r2SCAN run on trigonal UCu₂P₂ (space group P3̄m1) finished: mean Bader charge (U) = 1.69 e, mean Bader charge (Cu) = 0.26 e, mean Bader charge (P) = -1.11 e
r²SCAN+rVV10 run on trigonal MnSbTe (space group P3m1) finished: mean Bader charge (Mn) = 0.64 e, mean Bader charge (Sb) = -0.17 e, mean Bader charge (Te) = -0.47 e
r2SCAN run on orthorhombic La₃Pt₂Zn₉ (space group Immm) finished: mean Bader charge (La) = 1.43 e, mean Bader charge (Pt) = -1.25 e, mean Bader charge (Zn) = -0.20 e
r²SCAN+rVV10 run on orthorhombic ordered SnSe₀.₅S₀.₅ (space group Pmc2₁) finished: mean Bader charge (Sn) = 0.94 e, mean Bader charge (Se) = -0.88 e, mean Bader charge (S) = -1.00 e